An O atom (bonded to 2 In and 2 Ga; 3.67 Å from the defect) at an O vacancy holding one H (charge +1; as H on metal; the missing O was bonded to 3 In and 1 Zn; nearest metals Zn at 1.9 Å, In at 2.0 Å, In at 2.4 Å, In at 2.4 Å and Ga at 3.5 Å) in InGaZnO₄ with an amorphous structure was studied in r2SCAN (remark: such values missed their lab check; a learned potential made the glass), where its nuclear quadrupole coupling constant C_Q of ¹⁷O equals -2.02 MHz and its η (EFG) equals 0.41.